Simulation summary

DFT-PBE run on Mn2CoNi (P4/mmm) finished: density of states within about 0.2 eV of the Fermi level = 0.713 states/eV per atom, spin polarisation near the Fermi level = 46.84 %, largest spin moment on one atom = 3.457 μB
LAK run on Ni2Al5 (R-3m), biaxial ε_∥ = +0.8%, (0001) plane finished: density of states within about 0.2 eV of the Fermi level = 0.328 states/eV per atom